Relaxed structures from a DFT study of an ordered monolayer of the carboxylic acid C12H25NO2 (R-COOH → RCOO* + H*, R = 11-aminoundecyl, H* on a surface anion) on bare rutile SnO2(110)

They can include metastable forms, forms that only their symmetry keeps from distorting, and reference structures, such as a clean host or a free molecule. Many lattices were held, and may come from another functional. Learned potentials proposed many of the starting structures, and made any amorphous part.

A slab (24 C, 50 H, 2 N, 36 O and 16 Sn atoms), relaxed in rev-vdW-DF2 with the first 24 atoms held:
128
Lattice="5.2423 3.6658 0 -3.8451 5.4987 0 0 0 48" pbc="T T F"
O 0.697 4.582 1
O 3.318 6.415 1
Sn -0.614 3.666 2.164
Sn 2.007 5.498 2.164
O 0.594 1.937 2.285
O 3.216 3.77 2.285
O -1.823 5.394 2.286
O 0.799 7.226 2.286
Sn 2.619 1.833 2.57
Sn 5.24 3.666 2.57
O 0.697 4.582 3.616
O 3.318 6.415 3.616
O 2.619 1.833 4.556
O 5.24 3.666 4.556
Sn 0.696 4.582 5.634
Sn 3.317 6.415 5.634
O 0.139 2.589 5.745
O 2.76 4.421 5.745
O -1.367 4.743 5.744
O 1.254 6.576 5.744
Sn 1.308 0.917 5.898
Sn 3.93 2.749 5.898
O 2.619 1.833 7.166
O 5.24 3.666 7.166
O 0.711 4.58 7.773
O 3.314 6.401 7.771
Sn -0.613 3.662 9.077
Sn 2.011 5.495 9.121
O 0.561 1.977 9.189
O 3.191 3.813 9.208
O -1.79 5.344 9.155
O 0.834 7.18 9.186
Sn -1.225 7.325 9.238
Sn -3.839 5.493 9.266
O -1.912 2.779 10.447
O 0.67 4.575 10.45
O -3.794 5.474 11.336
O -1.228 7.281 11.276
O 2.781 4.408 12.384
Sn 0.724 4.568 12.529
Sn 3.314 6.4 12.525
O 1.262 6.562 12.486
Sn 0.066 8.217 12.622
O 0.125 2.596 12.665
O -1.33 4.7 12.748
Sn -2.498 6.421 12.663
O 2.618 1.87 13.948
O 1.412 9.122 13.933
O 1.162 4.707 14.643
O 3.042 6.034 14.646
H 0.025 0.274 14.896
C 2.198 5.226 15.189
H -1.208 6.888 15.327
O 0.466 0.726 16.313
O -1.119 6.437 16.287
H 3.311 4.021 16.478
C 2.528 4.796 16.603
H 0.794 3.532 16.801
C -2.251 5.984 16.786
H 3.042 5.633 17.105
C 1.369 4.242 17.423
H -1.465 4.247 17.666
H 0.684 5.069 17.671
H 1.273 7.73 17.904
C -2.076 5.107 17.998
H 2.506 2.704 18.44
C 1.873 8.293 18.644
C 1.829 3.538 18.705
H -1.442 5.645 18.725
H 0.01 2.385 18.871
H 5.102 3.662 18.94
H 2.43 4.231 19.326
C 0.647 3.014 19.525
H 2.765 6.541 19.551
H 0.015 3.869 19.832
H 0.282 6.357 19.903
C 2.165 7.417 19.862
H 1.637 1.336 20.481
H -2.437 4.315 20.569
C 0.917 6.94 20.599
C 1.026 2.212 20.771
H 4.378 4.833 20.893
H 0.311 7.815 20.903
H 1.676 2.826 21.426
H 1.825 5.202 21.516
C -0.194 1.742 21.565
C 1.24 6.089 21.826
H -0.78 2.623 21.889
H -0.664 5.067 21.928
H -3.124 5.495 22.464
H 1.904 6.665 22.501
C 0.004 5.639 22.602
C 0.143 0.883 22.784
H 3.474 3.541 22.876
H -0.576 6.529 22.916
H 0.811 1.45 23.462
H 0.901 3.892 23.51
C 4.147 4.097 23.559
C 0.331 4.786 23.827
H -1.584 3.793 23.936
H 3.574 4.988 23.882
H 1.01 5.352 24.495
H 1.175 7.828 24.452
C -0.906 4.35 24.613
H 2.527 2.241 24.847
C 4.459 3.227 24.777
H -1.472 5.241 24.945
H 0.021 2.605 25.507
C 3.198 2.798 25.527
H 5.137 3.776 25.459
C -0.58 3.478 25.825
H 2.636 3.693 25.853
H 2.775 6.078 25.858
H 0.144 6.501 26.446
H 0.065 4.048 26.524
C -1.831 2.989 26.555
C -0.373 7.429 26.75
H -2.432 3.862 26.877
N 2.205 1.556 27.396
H 0.324 7.975 27.426
H -0.869 1.275 27.452
H 1.731 2.405 27.724
C 3.725 5.778 27.762
H -1.472 6.467 28.217
N 2.487 5.21 28.331
H -0.934 2.71 28.497
H 1.838 5.966 28.57
H 2.689 4.713 29.202

A slab (24 C, 50 H, 2 N, 36 O and 16 Sn atoms), relaxed in rev-vdW-DF2 with the first 24 atoms held:
128
Lattice="-6.4663 3.6658 0 -5.2423 -3.6658 0 0 0 48" pbc="T T F"
O -7.167 -0.917 1
O -4.546 0.916 1
Sn -5.856 0 2.164
Sn -3.235 1.833 2.164
O -4.648 -1.729 2.285
O -9.686 -0.105 2.286
O -2.027 0.104 2.285
O -7.065 1.728 2.286
Sn -2.623 -1.833 2.57
Sn -0.002 0 2.57
O -7.167 -0.917 3.616
O -4.546 0.916 3.616
O -2.624 -1.833 4.556
O -0.003 0 4.556
Sn -7.167 -0.917 5.634
Sn -4.546 0.916 5.634
O -5.103 -1.077 5.745
O -9.231 -0.756 5.744
O -2.482 0.756 5.745
O -6.61 1.077 5.744
Sn -3.934 -2.749 5.898
Sn -1.313 -0.916 5.898
O -2.623 -1.833 7.166
O -0.002 0 7.166
O -7.158 -0.94 7.776
O -4.533 0.91 7.779
Sn -5.853 -0.01 9.091
Sn -3.225 1.825 9.124
O -4.669 -1.692 9.211
O -9.64 -0.158 9.159
O -2.054 0.139 9.208
O -7.033 1.673 9.166
Sn -6.457 3.652 9.236
Sn -9.082 1.821 9.258
O -7.152 -0.899 10.467
O -4.577 0.922 10.456
O -9.054 1.781 11.327
O -6.403 3.602 11.269
O -2.464 0.711 12.383
Sn -4.519 0.897 12.529
O -5.088 -1.082 12.644
Sn -7.145 -0.988 12.563
O -9.193 -0.78 12.557
Sn -10.384 0.884 12.648
Sn -7.719 2.73 12.615
O -6.579 0.995 12.76
O -5.247 -3.643 13.896
O -2.62 -1.761 13.955
O -4.157 0.982 14.645
O -7.484 -1.412 14.723
H -8.631 1.687 14.83
C -3.16 1.524 15.247
H -6.242 3.503 15.237
O -7.656 1.776 16.126
O -6.054 3.381 16.291
H -3.499 -0.844 16.773
C -3.081 1.285 16.752
C -6.832 2.442 16.779
H -7.252 -2.44 17.013
H -4.927 0.165 16.972
H -8.695 -1.444 17.214
C -3.869 0.069 17.272
H -6.992 0.113 18.279
C -6.669 2.237 18.261
H -8.459 1.067 18.431
H -5.591 2.201 18.497
H -4.088 -2.26 18.835
C -3.773 -0.114 18.798
C -7.408 1.014 18.763
H -7.04 3.156 18.754
H -5.567 -1.318 18.998
H -2.708 -0.176 19.099
C -4.51 -1.36 19.322
H -4.17 0.784 19.311
H -7.655 -1.262 20.298
C -7.352 0.875 20.274
H -9.143 -0.316 20.381
H -6.299 0.831 20.615
H -7.783 1.779 20.744
C -8.101 -0.358 20.755
C -4.462 -1.529 20.851
H -11.215 -0.013 20.931
H -6.249 -2.751 21.006
H -3.407 -1.572 21.184
H -4.889 -0.628 21.332
C -5.203 -2.771 21.371
C -8.112 -0.499 22.269
H -3.179 1.03 22.282
H -4.666 1.978 22.362
H -7.071 -0.532 22.645
H -8.563 0.407 22.717
C -3.626 1.933 22.741
C -5.213 -2.908 22.9
H -1.771 -0.444 23.036
H -6.749 2.277 22.968
H -5.659 -2.001 23.348
H -10.636 0.721 23.271
C -0.728 -0.477 23.408
H -4.017 -0.346 24.255
H -5.475 0.644 24.328
C -3.646 1.782 24.257
H -7.851 -1.947 24.638
H -9.312 -0.97 24.715
C -4.441 0.566 24.717
C -7.21 3.057 24.934
H -7.586 0.913 25.013
H -2.577 -1.755 25.08
H -6.168 2.993 25.305
H -1.167 0.308 25.383
C -7.997 1.845 25.441
H -5.003 -1.709 26.218
H -6.393 -0.619 26.228
C -4.489 0.399 26.235
H -3.464 0.261 26.626
C -5.382 -0.766 26.654
H -4.859 1.338 26.69
H -9.727 0.609 27.036
C -8.004 1.74 26.963
H -6.968 1.622 27.326
H -1.905 -0.973 27.393
N -8.772 0.557 27.407
H -7.466 -1.586 28.084
C -5.533 -0.939 28.161
N -6.57 -1.943 28.437
H -8.87 0.569 28.426
H -4.579 -1.283 28.601
H -5.748 0.054 28.615
H -6.68 -2.089 29.443

A slab (24 C, 50 H, 2 N, 36 O and 16 Sn atoms), relaxed in rev-vdW-DF2 with the first 24 atoms held:
128
Lattice="5.2423 3.6658 0 -3.8451 5.4987 0 0 0 48" pbc="T T F"
O 0.697 4.582 1
O 3.318 6.415 1
Sn -0.614 3.666 2.164
Sn 2.007 5.498 2.164
O 0.594 1.937 2.285
O 3.216 3.77 2.285
O -1.823 5.394 2.286
O 0.799 7.226 2.286
Sn 2.619 1.833 2.57
Sn 5.24 3.666 2.57
O 0.697 4.582 3.616
O 3.318 6.415 3.616
O 2.619 1.833 4.556
O 5.24 3.666 4.556
Sn 0.696 4.582 5.634
Sn 3.317 6.415 5.634
O 0.139 2.589 5.745
O 2.76 4.421 5.745
O -1.367 4.743 5.744
O 1.254 6.576 5.744
Sn 1.308 0.917 5.898
Sn 3.93 2.749 5.898
O 2.619 1.833 7.166
O 5.24 3.666 7.166
O -1.92 2.762 7.771
O 0.684 4.579 7.775
Sn -0.619 3.668 9.121
Sn 2.006 5.503 9.075
Sn 2.617 1.841 9.238
O 0.556 1.982 9.198
O 3.185 3.822 9.161
O -1.796 5.353 9.207
O 0.829 7.185 9.177
Sn 5.234 3.666 9.264
O 0.722 4.594 10.449
O 3.294 6.4 10.448
O 2.625 1.881 11.276
O 5.2 3.654 11.337
O -1.382 4.76 12.41
O 0.121 2.593 12.459
Sn -1.929 2.781 12.527
Sn 0.683 4.585 12.522
Sn 1.318 0.944 12.606
Sn 3.887 2.742 12.677
O 2.743 4.472 12.724
O 1.264 6.564 12.694
O 2.577 1.82 13.937
O -3.8 5.462 13.967
O 0.321 4.394 14.618
O -1.577 3.087 14.666
H 4.83 3.982 14.788
C -0.645 3.785 15.207
H -0.869 7.18 15.302
O 3.752 3.809 16.048
O -0.465 7.094 16.294
H 0.941 2.393 16.7
C 3.878 2.747 16.688
C -0.631 3.901 16.712
H -0.129 4.848 16.951
H -1.67 3.941 17.076
H -0.574 1.863 17.434
C 0.116 2.716 17.36
H -3.569 5.219 17.821
H 1.824 6.335 17.833
C 0.796 8.237 17.989
H 1.505 3.824 18.587
C 1.238 6.904 18.581
C 0.702 3.077 18.729
H 4.017 3.291 18.719
H 0.36 6.28 18.825
H -1.93 6.787 18.799
H -0.069 3.573 19.352
C 1.249 1.859 19.477
H -2.309 4.139 19.572
H 0.411 1.18 19.72
H 3.223 5.325 19.84
C 2.074 7.157 19.837
H 2.866 2.843 20.534
C 2.588 5.905 20.539
H 1.47 7.749 20.554
C 2.003 2.19 20.764
H 1.737 5.247 20.797
H -0.736 5.829 20.826
H 1.35 2.785 21.434
H -0.991 3.2 21.535
C -1.351 6.447 21.51
H -2.219 5.817 21.784
C 3.384 6.232 21.804
H 4.488 4.373 21.899
H 2.757 6.853 22.474
H 0.332 7.39 22.492
C 3.87 5.002 22.57
H 0.545 4.893 22.836
C -0.54 6.766 22.765
H 2.999 4.379 22.851
H 2.693 1.891 23.447
H 0.314 2.287 23.536
C -0.061 5.525 23.515
C -0.567 1.681 23.823
H -0.936 4.908 23.799
H -3.367 5.288 23.94
H -1.175 2.329 24.483
H 1.658 6.421 24.485
C -0.104 0.454 24.609
C 0.752 5.852 24.768
H 4.253 3.53 24.92
H 1.744 3.931 24.951
H 0.161 6.531 25.413
H 1.612 1.394 25.521
C 1.14 4.617 25.579
C 0.737 0.794 25.84
H 0.228 4.055 25.85
H -2.02 4.42 25.94
H 0.154 1.449 26.517
C -2.627 5.062 26.608
H 2.907 5.36 26.596
C 1.907 4.951 26.854
H 1.751 8.112 26.917
H 2.443 2.999 27.287
H 1.386 5.755 27.402
H -0.998 6.113 27.564
N 1.961 3.78 27.744
C -1.811 5.409 27.853
H -0.411 3.896 28.143
N -1.311 4.206 28.532
H 2.496 4.001 28.588
H -2.459 5.963 28.555
H -1.132 4.402 29.519

A slab (24 C, 50 H, 2 N, 52 O and 24 Sn atoms), relaxed in rev-vdW-DF2 with the first 36 atoms held:
152
Lattice="-9.0874 1.8329 0 1.2239 -7.3316 0 0 0 48" pbc="T T F"
O -0.701 -4.583 1
O -7.167 -0.917 1
O -4.546 0.916 1
Sn -2.011 -5.499 2.164
Sn 0.61 -3.666 2.164
Sn -5.856 0 2.164
O -5.841 -5.604 2.286
O -3.22 -3.771 2.286
O -7.269 -3.562 2.285
O -0.599 -1.938 2.286
O -4.648 -1.729 2.285
O -2.027 0.104 2.285
Sn -5.245 -3.666 2.57
Sn -2.623 -1.833 2.57
Sn -0.002 0 2.57
O -0.701 -4.583 3.616
O -7.167 -0.917 3.616
O -4.546 0.916 3.616
O -5.245 -3.666 4.556
O -2.624 -1.833 4.556
O -0.003 0 4.556
Sn -0.701 -4.582 5.634
Sn -7.167 -0.917 5.634
Sn -4.546 0.916 5.634
O -1.258 -6.576 5.745
O -2.765 -4.422 5.744
O -7.725 -2.91 5.745
O -0.144 -2.589 5.744
O -5.103 -1.077 5.745
O -6.61 1.077 5.744
Sn -6.555 -4.582 5.898
Sn -3.934 -2.749 5.898
Sn -1.313 -0.916 5.898
O -5.245 -3.666 7.166
O -2.623 -1.833 7.166
O -0.002 0 7.166
O -0.685 -4.598 7.773
O -7.152 -0.937 7.779
O -4.536 0.897 7.772
Sn -2.004 -5.507 9.099
O -3.184 -3.83 9.148
O -0.552 -1.989 9.136
Sn -8.469 -1.84 9.1
Sn -5.85 -0.014 9.1
O -5.804 -5.658 9.183
O -7.291 -3.527 9.243
Sn -2.61 -1.846 9.235
O -4.676 -1.698 9.208
O -2.048 0.147 9.195
Sn -5.23 -3.682 9.257
Sn -9.083 1.818 9.257
O -3.342 -6.408 10.439
O -0.702 -4.55 10.445
O -7.179 -0.901 10.476
O -5.204 -3.701 11.332
O -2.555 -1.907 11.255
O -9.031 1.708 11.324
O -1.209 -6.607 12.376
Sn -0.703 -4.617 12.521
O -2.762 -4.463 12.506
O -5.085 -1.079 12.511
Sn -4.488 0.881 12.512
Sn -6.536 -4.624 12.607
O -7.73 -2.954 12.577
Sn -7.138 -0.952 12.556
Sn -3.866 -2.745 12.651
Sn -1.326 -0.984 12.673
O -0.091 -2.661 12.755
O -6.548 1.043 12.763
O -2.63 -1.838 13.938
O -7.854 -5.493 13.978
O -5.278 -3.63 14
H -5.779 -2.913 14.478
O -2.875 -6.294 14.637
O -0.969 -4.994 14.639
H -8.589 1.21 14.64
O -6.809 -1.32 14.661
C -1.845 -5.757 15.188
C -7.11 -0.593 15.706
O -7.852 0.412 15.698
H -1.552 -0.423 15.962
H -5.191 -2.649 16.406
H -3.184 -0.925 16.371
C -1.598 -6.128 16.629
C -2.36 -0.268 16.696
H -6.832 -3.146 16.863
H -0.829 -5.457 17.038
C -6.475 -1.012 17.02
C -6.003 -2.46 17.13
H -2.532 -5.993 17.202
H -5.62 -0.321 17.165
H -0.756 -2.372 17.291
H -7.197 -0.764 17.817
H -4.322 -4.502 17.872
H -2.342 -2.786 17.96
C -1.446 -2.155 18.129
C -1.846 -0.677 18.073
H -0.969 -0.054 18.335
H -5.935 -4.918 18.458
C -5.485 -2.8 18.528
C -5.063 -4.264 18.662
H 0.279 -4.283 18.739
H -4.626 -2.144 18.769
H -2.612 -0.469 18.846
H -6.262 -2.57 19.283
H -3.381 -6.354 19.394
H -1.314 -4.639 19.418
C -0.787 -2.539 19.455
C -0.409 -4.017 19.567
H 0.117 -1.917 19.605
C -4.475 -4.599 20.033
H -6.217 0.628 20.033
C -4.096 -6.072 20.192
H -7.787 -4.3 20.196
H -3.58 -3.969 20.209
H -1.468 -2.277 20.288
H -5.201 -4.32 20.821
H -0.298 -6.476 20.862
C 0.24 -4.379 20.904
H -3.608 -0.807 20.876
C 0.609 -5.859 21.017
H -7.944 -1.925 21.062
H -5.206 -1.174 21.553
C -4.703 0.929 21.552
H -7.983 1.189 21.632
H -2.584 -5.766 21.706
H -0.447 -4.114 21.731
C -4.309 -0.541 21.692
H -2.339 -2.418 22.296
H -0.507 -1 22.259
H -4.198 -6.142 22.353
C -7.841 -4.402 22.357
C -8.692 1.448 22.44
H -6.938 -3.78 22.52
H -3.904 -3.021 22.86
C -3.659 -0.872 23.035
C -3.1 -2.294 23.088
H 0.549 -5.975 23.177
H -2.833 -0.158 23.227
H -8.55 -0.971 23.685
H -4.4 -0.723 23.844
N -7.711 -0.383 23.764
C -8.077 1.04 23.774
H -5.934 -5.701 23.948
H -2.251 -4.638 23.929
N -1.672 -3.885 24.313
C -2.461 -2.645 24.427
H -7.254 -0.645 24.641
H -8.781 1.316 24.592
H -1.77 -1.835 24.726
H -1.355 -4.201 25.233
H -3.252 -2.692 25.206

A slab (24 C, 50 H, 2 N, 52 O and 24 Sn atoms), relaxed in rev-vdW-DF2 with the first 36 atoms held:
152
Lattice="7.8635 5.4987 0 -3.8451 5.4987 0 0 0 48" pbc="T T F"
O 0.697 4.582 1
O 3.318 6.415 1
O 5.939 8.248 1
Sn -0.614 3.666 2.164
Sn 2.007 5.498 2.164
Sn 4.628 7.331 2.164
O 0.594 1.937 2.285
O 3.216 3.77 2.285
O -1.823 5.394 2.286
O 5.837 5.603 2.285
O 0.799 7.226 2.286
O 3.42 9.059 2.286
Sn 2.619 1.833 2.57
Sn 5.24 3.666 2.57
Sn 7.861 5.499 2.57
O 0.697 4.582 3.616
O 3.318 6.415 3.616
O 5.939 8.248 3.616
O 2.619 1.833 4.556
O 5.24 3.666 4.556
O 7.861 5.499 4.556
Sn 0.696 4.582 5.634
Sn 3.317 6.415 5.634
Sn 5.939 8.248 5.634
O 0.139 2.589 5.745
O 2.76 4.421 5.745
O -1.367 4.743 5.744
O 5.381 6.254 5.745
O 1.254 6.576 5.744
O 3.875 8.409 5.744
Sn 1.308 0.917 5.898
Sn 3.929 2.749 5.898
Sn 6.551 4.582 5.898
O 2.619 1.833 7.166
O 5.24 3.666 7.166
O 7.861 5.499 7.166
O 0.695 4.592 7.767
O 3.312 6.422 7.779
O 5.929 8.251 7.771
Sn -0.62 3.665 9.087
Sn 2.012 5.506 9.091
Sn 4.62 7.331 9.11
O 0.565 1.988 9.171
O 3.187 3.817 9.208
O -1.791 5.352 9.195
Sn 7.852 5.501 9.241
O 5.792 5.65 9.154
O 0.83 7.189 9.225
O 3.444 9.01 9.175
Sn 2.616 1.835 9.253
Sn 5.243 3.674 9.265
O 0.715 4.586 10.417
O 5.933 8.234 10.44
O 3.316 6.399 10.487
O 2.602 1.854 11.327
O 5.258 3.716 11.338
O 7.798 5.507 11.265
O 0.134 2.608 12.432
O -1.371 4.772 12.409
Sn -1.922 2.77 12.517
Sn 0.669 4.586 12.469
Sn 1.241 0.896 12.616
Sn 3.93 2.773 12.597
Sn 3.301 6.437 12.582
O 1.222 6.565 12.614
O 3.886 8.415 12.579
O 2.712 4.441 12.71
Sn 6.587 4.626 12.738
O 5.359 6.301 12.711
O 0.04 0.028 13.968
O 2.612 1.834 14
O 5.196 3.662 13.976
H 2.183 2.461 14.622
O -1.609 3.113 14.631
O 0.32 4.361 14.605
H 4.707 4.242 14.708
O 3.171 6.706 14.661
C -0.793 3.971 15.126
C 3.575 6.112 15.736
O 4.065 4.953 15.805
H -2.221 5.066 16.117
H 0.184 6.235 16.132
H 3.958 8.808 16.104
C -1.24 4.633 16.403
H 2.231 8.612 16.377
C 3.218 8.421 16.826
C -0.325 5.72 16.964
C 3.427 6.919 17.01
H 1.951 1.69 17.137
H -1.478 3.85 17.145
H 7.709 5.592 17.308
H 0.469 5.264 17.586
H 5.992 5.381 17.633
H 2.591 6.471 17.581
H 4.332 6.721 17.61
H 0.318 8.348 17.564
C -1.114 6.739 17.786
C 6.997 5.175 18.046
C 3.345 9.163 18.156
H 2.077 3.884 18.411
C -0.251 7.853 18.373
H -0.062 2.303 18.624
H -1.66 6.228 18.602
H 4.343 8.962 18.593
H 6.061 7.663 18.909
H 2.613 8.756 18.882
H 4.262 4.966 19.029
C 2.776 3.402 19.124
H 0.496 7.409 19.06
C -0.813 1.898 19.33
C 7.177 5.877 19.391
C 3.629 4.477 19.792
H -3.536 5.618 19.804
H 2.067 5.97 19.833
H 2.15 2.91 19.89
H -0.035 4.506 19.949
H 6.438 5.478 20.114
H -1.777 4.346 20.208
H 4.223 7.146 20.347
H 4.331 3.996 20.502
C 2.802 5.526 20.533
C -0.79 4.089 20.643
C -0.649 2.571 20.693
H 0.342 2.319 21.117
C 3.641 6.647 21.145
H 2.037 8.088 21.2
H 2.211 5.028 21.323
H -0.049 6.707 21.277
H -1.4 2.159 21.395
H -1.796 6.51 21.448
H 4.173 9.339 21.583
H 4.387 6.214 21.84
C -0.83 6.275 21.932
C 2.811 7.693 21.887
C -0.652 4.76 22.01
H 0.336 4.509 22.441
C 3.644 8.853 22.425
H 5.809 4.702 22.496
H 3.638 3.338 22.647
H -1.407 4.343 22.703
H 2.264 7.205 22.718
H -0.044 0.56 22.757
N 2.841 2.916 23.134
H 4.428 8.478 23.11
C 2.812 9.903 23.155
C -0.792 6.966 23.29
N 7.492 5.535 23.575
H 0.165 6.711 23.798
H -1.604 6.568 23.921
H 2.784 3.373 24.047
H 6.958 6.195 24.145
H 2.365 9.455 24.06

A slab (24 C, 50 H, 2 N, 52 O and 24 Sn atoms), relaxed in rev-vdW-DF2 with the first 36 atoms held:
152
Lattice="-9.0874 1.8329 0 1.2239 -7.3316 0 0 0 48" pbc="T T F"
O -0.701 -4.583 1
O -7.167 -0.917 1
O -4.546 0.916 1
Sn -2.011 -5.499 2.164
Sn 0.61 -3.666 2.164
Sn -5.856 0 2.164
O -5.841 -5.604 2.286
O -3.22 -3.771 2.286
O -7.269 -3.562 2.285
O -0.599 -1.938 2.286
O -4.648 -1.729 2.285
O -2.027 0.104 2.285
Sn -5.245 -3.666 2.57
Sn -2.623 -1.833 2.57
Sn -0.002 0 2.57
O -0.701 -4.583 3.616
O -7.167 -0.917 3.616
O -4.546 0.916 3.616
O -5.245 -3.666 4.556
O -2.624 -1.833 4.556
O -0.003 0 4.556
Sn -0.701 -4.582 5.634
Sn -7.167 -0.917 5.634
Sn -4.546 0.916 5.634
O -1.258 -6.576 5.745
O -2.765 -4.422 5.744
O -7.725 -2.91 5.745
O -0.144 -2.589 5.744
O -5.103 -1.077 5.745
O -6.61 1.077 5.744
Sn -6.555 -4.582 5.898
Sn -3.934 -2.749 5.898
Sn -1.313 -0.916 5.898
O -5.245 -3.666 7.166
O -2.623 -1.833 7.166
O -0.002 0 7.166
O -0.694 -4.58 7.772
O -7.166 -0.921 7.779
O -4.549 0.916 7.769
Sn -2.008 -5.496 9.093
Sn -8.474 -1.83 9.106
Sn -5.86 -0.004 9.094
O -5.808 -5.645 9.217
O -3.192 -3.82 9.178
O -7.298 -3.518 9.221
O -0.561 -1.982 9.16
Sn -2.62 -1.832 9.238
O -4.683 -1.686 9.18
O -2.055 0.157 9.169
Sn -5.241 -3.663 9.26
Sn -0.006 -0.004 9.257
O -0.69 -4.571 10.443
O -4.554 0.903 10.43
O -7.17 -0.905 10.478
O -5.257 -3.614 11.339
O -2.603 -1.829 11.26
O 0.01 -0.075 11.321
O -2.768 -4.43 12.414
O -1.239 -6.582 12.456
Sn -0.718 -4.594 12.522
Sn -4.513 0.909 12.491
Sn -6.565 -4.595 12.597
O -7.741 -2.922 12.617
O -5.106 -1.057 12.617
Sn -7.158 -0.921 12.567
Sn -3.877 -2.716 12.653
O -0.121 -2.636 12.691
Sn -1.342 -0.959 12.692
O -6.57 1.074 12.682
O -7.868 -5.46 13.967
O -5.21 -3.725 14.005
O -2.623 -1.855 13.955
H -4.751 -4.403 14.549
O -3.048 -6.065 14.623
O -1.055 -4.906 14.664
O -7.053 -1.137 14.657
H -8.639 1.28 14.717
C -1.999 -5.58 15.207
C -7.579 -0.625 15.722
O -8.107 0.514 15.819
H -6.165 -2.92 16.082
H -1.637 -0.148 16.22
H -3.307 -0.715 16.284
C -1.863 -5.92 16.667
H 0.572 -3.976 16.771
C -2.583 -0.045 16.781
C -7.595 -1.544 16.923
H -1.159 -5.224 17.147
C -6.411 -2.498 17.07
H -2.849 -5.827 17.153
H -5.269 -5.045 17.335
H -5.516 -1.937 17.406
H -7.596 -4.195 17.662
H -1.115 -2.15 17.661
H -7.758 -0.939 17.828
H -2.804 -2.579 17.965
C -6.731 -3.623 18.052
C -2.359 -0.476 18.229
C -5.579 -4.594 18.299
C -1.968 -1.953 18.338
H -5.709 0.187 18.634
H -4.701 -4.042 18.69
H -1.565 0.147 18.683
H -3.272 -0.29 18.825
H -8.057 1.079 18.854
H -7.056 -3.195 19.022
H -0.467 -4.127 19.211
C -5.968 -5.704 19.273
H -2.16 -4.457 19.597
C -6.066 0.643 19.579
C -1.605 -2.37 19.765
C -1.282 -3.857 19.911
H -4.961 -1.883 19.94
H -3.973 -6.136 19.991
H -0.738 -1.774 20.108
H -7.327 -1.029 20.124
H -6.322 -5.252 20.22
H -2.437 -2.11 20.447
C -6.476 -0.463 20.553
H 0.291 -5.989 20.746
C -5.342 -1.434 20.878
H -1.392 -6.357 21.124
H -4.217 -3.933 21.196
C -0.872 -4.262 21.329
H -4.489 -0.873 21.311
H -6.602 -3.108 21.405
C -0.528 -5.746 21.453
H -6.859 -0.016 21.491
H 0.004 -3.659 21.637
C -5.75 -2.55 21.84
H -1.687 -4.018 22.037
C -4.61 -3.521 22.148
H -0.046 -0.441 22.198
H -3.616 -6.011 22.392
H -5.922 -5.171 22.601
H -3.769 -2.981 22.622
H -1.687 -0.962 22.601
H -6.129 -2.103 22.78
C -0.114 -6.168 22.864
C -0.868 -0.29 22.924
C -5.034 -4.676 23.047
H 0.706 -5.51 23.211
N -3.918 -5.604 23.283
H -0.962 -6.006 23.556
H -0.261 -2.716 23.794
H -5.463 0.942 23.857
H -5.354 -4.278 24.027
N -8.743 -0.171 24.214
C -0.373 -0.72 24.301
H -7.529 -5.464 24.687
H -1.232 -0.74 25.005
H -8.504 -0.513 25.148

A slab (48 O and 24 Sn atoms), relaxed in rev-vdW-DF2 with the first 36 atoms held:
72
Lattice="-9.0874 1.8329 0 1.2239 -7.3316 0 0 0 48" pbc="T T F"
O -0.701 -4.583 1
O -7.167 -0.917 1
O -4.546 0.916 1
Sn -2.011 -5.499 2.164
Sn 0.61 -3.666 2.164
Sn -5.856 0 2.164
O -5.841 -5.604 2.286
O -3.22 -3.771 2.286
O -7.269 -3.562 2.285
O -0.599 -1.938 2.286
O -4.648 -1.729 2.285
O -2.027 0.104 2.285
Sn -5.245 -3.666 2.57
Sn -2.623 -1.833 2.57
Sn -0.002 0 2.57
O -0.701 -4.583 3.616
O -7.167 -0.917 3.616
O -4.546 0.916 3.616
O -5.245 -3.666 4.556
O -2.624 -1.833 4.556
O -0.003 0 4.556
Sn -0.701 -4.582 5.634
Sn -7.167 -0.917 5.634
Sn -4.546 0.916 5.634
O -1.258 -6.576 5.745
O -2.765 -4.422 5.744
O -7.725 -2.91 5.745
O -0.144 -2.589 5.744
O -5.103 -1.077 5.745
O -6.61 1.077 5.744
Sn -6.555 -4.582 5.898
Sn -3.934 -2.749 5.898
Sn -1.313 -0.916 5.898
O -5.245 -3.666 7.166
O -2.623 -1.833 7.166
O -0.002 0 7.166
O -0.688 -4.599 7.744
O -7.154 -0.933 7.744
O -4.533 0.9 7.744
Sn -2.005 -5.505 9.028
Sn -8.471 -1.839 9.028
Sn -5.85 -0.006 9.028
O -5.797 -5.664 9.152
O -3.176 -3.831 9.153
O -7.302 -3.512 9.21
O -0.555 -1.998 9.152
O -4.681 -1.679 9.21
O -2.059 0.154 9.21
Sn -5.235 -3.677 9.297
Sn -2.614 -1.844 9.297
Sn -9.08 1.822 9.297
O -3.333 -6.396 10.392
O -0.712 -4.563 10.392
O -7.178 -0.897 10.392
O -5.204 -3.721 11.345
O -2.582 -1.888 11.345
O -9.049 1.777 11.345
Sn -0.69 -4.59 12.397
Sn -7.157 -0.925 12.397
Sn -4.535 0.908 12.397
O -1.278 -6.541 12.639
O -7.744 -2.875 12.64
O -5.123 -1.043 12.64
Sn -6.541 -4.595 12.819
O -2.71 -4.493 12.77
Sn -3.92 -2.762 12.819
O -0.088 -2.66 12.77
Sn -1.299 -0.929 12.818
O -6.555 1.005 12.77
O 1.21 -7.307 14.013
O -5.256 -3.642 14.013
O -2.635 -1.809 14.013
